{"compound": "Ti7Ge", "space_group": "Pm-3", "system": "on the lattice of V7Ge", "method": "r2SCAN", "remark": "without LO-TO splitting", "highest phonon wavenumber at q = 0 (without LO–TO splitting) [1/cm]": 325}
{"compound": "RbNaS", "space_group": "P4/nmm", "method": "PBEsol", "remark": "without LO-TO splitting", "highest phonon wavenumber at q = 0 (without LO–TO splitting) [1/cm]": 221}
{"compound": "CaRhCl6", "space_group": "R-3m", "method": "r2SCAN", "remark": "without LO-TO splitting", "highest phonon wavenumber at q = 0 (without LO–TO splitting) [1/cm]": 328}
{"compound": "LuInSe2", "space_group": "Amm2", "method": "r2SCAN", "remark": "without LO-TO splitting", "highest phonon wavenumber at q = 0 (without LO–TO splitting) [1/cm]": 213}
{"compound": "SrGeF6", "space_group": "Fm-3m", "method": "HSE06", "remark": "without LO-TO splitting", "highest phonon wavenumber at q = 0 (without LO–TO splitting) [1/cm]": 660}
{"compound": "ordered As2Se1.5Te1.5", "space_group": "Cm", "method": "r²SCAN+D3(BJ)", "remark": "without LO-TO splitting", "highest phonon wavenumber at q = 0 (without LO–TO splitting) [1/cm]": 233}
{"compound": "Ga2PBi", "space_group": "P-4m2", "method": "r2SCAN", "remark": "without LO-TO splitting", "highest phonon wavenumber at q = 0 (without LO–TO splitting) [1/cm]": 311}
{"compound": "PbB2HfS6", "space_group": "R-3", "method": "HSE06", "remark": "without LO-TO splitting", "highest phonon wavenumber at q = 0 (without LO–TO splitting) [1/cm]": 839}